ordered Cs$_{0.5}$Na$_{2.5}$As (space group #156) | TASK | median optical excitation energy: 4.770 eV
(110)-oriented zinc-blende beryllia surface, 10.8 Å thick layer | HISS (remark: doubtful: it includes the strain energy of another functional's geometry) | surface energy σ: 1.62 J/m²
V$_{2}$CGe MAX phase | HSEsol | average DOS within approximately ±0.2 eV of the Fermi level: 0.425 states/eV per atom
Pb$_{3}$S$_{2}$Br$_{2}$ (space group #12) | r²SCAN | hole eff. mass (directional harmonic avg.): 0.395 mₑ
(110)-oriented MnRuNiAl surface (space group #216), 6.2 Å thick layer | GGA-PBEsol | average DOS within approximately ±0.2 eV of the Fermi level: 1.008 states/eV per atom | spin polarization near the Fermi level: 18.43 % | largest atomic spin magnetic moment: 3.319 μB
(100)-oriented LaRh$_{2}$SbAs surface (space group #129), 8.8 Å thick layer | r²SCAN | mean nearest-neighbour (NN) spacing: 2.616 Å | film thickness measured between the outermost atomic centers: 7.087 Å | minimum interatomic distance: 2.377 Å
MoCoP (space group #62), V$_{\mathrm{Mo}}$ (q = 0), pure-element reservoirs, 24-atom supercell | HSE (remark: doubtful: it includes the strain energy of another functional's geometry) | ΔE$_{f}$: 1.28 eV
YFeF$_{6}$ (space group #225) | PBEsol+SOC | largest atomic spin magnetic moment: 4.184 μB | maximum absolute m$_{orb}$ over all atomic sites: 0.012 μB
(010)-oriented ordered In$_{0.5}$Ga$_{0.5}$As surface (space group #26), 14.4 Å thick layer | MGGAC | computed direct gap E$_{g}$,dir: 1.554 eV [measured: bulk In0.5Ga0.5As (alloy, F-43m): band gap = 0.75 eV]
(100)-oriented Mg$_{2}$Pd$_{5}$Al surface (space group #55), 8.1 Å thick layer | PET-OMat-S (machine-learned potential) | surface energy σ: 1.38 J/m²
(0001)-oriented La$_{8}$Ir$_{3}$ surface (space group #148), 12.2 Å thick layer | r²SCAN | vacuum work function: 2.52 eV
ordered Hf$_{1.5}$Zr$_{0.5}$Co (space group #26), Rh$_{\mathrm{Co}}$ (next to 5 Hf and 2 Zr), on 1 of 8 sublattice sites | r²SCAN | substitution energy: -1.18 eV
Ti$_{5}$Ru$_{4}$Rh (space group #123) | HSE | computed band gap E$_{g}$: 0.00 eV
BaGdO$_{2}$ (space group #166) | SevenNet-l3i5 (machine-learned potential) | elastic stiffness coefficient c$_{44}$: 35.63 GPa | VRH Poisson's ratio: 0.285 | longitudinal wave speed c$_{L}$ in a polycrystal: 4.371 km s⁻¹ | aggregate shear-wave velocity V$_{S}$: 2.397 km s⁻¹ | θ$_{D}$ from the mean sound velocity: 301.4 K
TaSeTe (space group #156), 2D form, 4 monolayers | rev-vdW-DF2 | average DOS within approximately ±0.2 eV of the Fermi level: 0.650 states/eV per atom
Zr$_{2}$MoB$_{6}$ (space group #191), B$_{\mathrm{i}}$ (q = 0), pure-element reservoirs, 27-atom supercell | r²SCAN | ΔE$_{f}$: 4.09 eV
(11-20)-oriented Mg$_{4}$Ag$_{3}$Ge surface (space group #166), 11.6 Å thick layer | r²SCAN | computed band gap E$_{g}$: 0.00 eV
(110)-oriented CoAgAl$_{2}$ surface (space group #225), 6.4 Å thick layer | WC (remark: doubtful: it includes the strain energy of another functional's geometry) | surface energy σ: 1.36 J/m²
Y$_{5}$RuAg$_{4}$ (space group #123) | GGA-PBEsol | computed band gap E$_{g}$: 0.00 eV
V4Cr (space group R-3m), (10-11) surface, 6.9 Å film | HSEsol | average DOS within approximately ±0.2 eV of the Fermi level: 0.803 states/eV per atom
(010)-oriented Cu$_{2}$HgSiSeTe$_{3}$ surface (space group #8), 8.5 Å thick layer | r²SCAN (remark: doubtful: the cells may differ in a second way, such as a distortion that only some of them made, so their differences needn't come from the stated change) | surface energy σ: 0.41 J/m²
Cs$_{3}$YF$_{6}$ (space group #2), Se$_{\mathrm{F}}$ (site 1 of 3), on 1 of 18 sublattice sites | r²SCAN | computed maximum gap around the Fermi energy: 3.426 eV | computed HOMO-LUMO energy gap ΔE$_{HL}$: 1.094 eV
Cu3Au-type Ni$_{3}$Sn, Ca$_{\mathrm{Sn}}$, on 1 of 8 sublattice sites | r²SCAN | substitution energy: 1.57 eV
Ga4NP2As (space group P3m1) | GGA-PBEsol | average DOS within approximately ±0.4 eV of the Fermi level: 0.064 states/eV per atom
Nb$_{2}$Rh$_{3}$Zn (space group #123), V$_{\mathrm{Nb}}$ (q = 0), 24-site supercell | r²SCAN | average DOS within approximately ±0.4 eV of the Fermi level: 0.629 states/eV per atom
Co$_{4}$Ni$_{3}$ (space group #176) | r²SCAN | average DOS within approximately ±0.4 eV of the Fermi level: 0.878 states/eV per atom | spin polarization near the Fermi level: -68.28 % | largest atomic spin magnetic moment: 1.932 μB
Ag6Zn6Sn (space group C2/m), Ga substituting for Zn (site 1 of 2), 1 in 12 | PET-OMAD-S (machine-learned potential) | substitution energy: 0.09 eV
(110)-oriented AgSn$_{4}$Sb$_{5}$ surface (space group #139), 12.0 Å thick layer | DFT-LDA (remark: doubtful) | average DOS within approximately ±0.2 eV of the Fermi level: 0.472 states/eV per atom
Mg$_{19}$Sn$_{2}$In$_{3}$ (space group #1), dopants on nearby sites | GGA-PBEsol (remark: doubtful) | E$_{int}$ of the pair (< 0 for attraction): 0.122 eV
Co$_{2}$Ni$_{5}$RuGe$_{2}$Si$_{6}$ (space group #1) | GGA-PBEsol | formation energy: -0.51 eV atom⁻¹
PdNb$_{2}$Te$_{6}$ (space group #12) | rVV10 | formation energy: -0.34 eV atom⁻¹
ordered GaTe$_{0.125}$Se$_{0.375}$S$_{0.5}$ (space group #8) | MACE-MPA-0+D3(BJ) (machine-learned potential) | polycrystalline shear modulus in the Voigt-Reuss-Hill approximation: 21.75 GPa | Young's modulus (Voigt–Reuss–Hill average): 54.48 GPa | VRH Poisson's ratio: 0.252